First-principles data

formula & case & functional & remark & binding energy (positive if bound) relative to a free F atom (charge 0 before and after) [eV] \\
\hline
Al_Ga + F near the interface of amorphous Al$_2$O$_3$ on amorphous InGaZnO$_4$ & a-InGaZnO$_4$ side of interface 1, d = 2.2 Å & hybrid DFT (HSE06) & one site in one model; not checked against measurements & 1.88 \\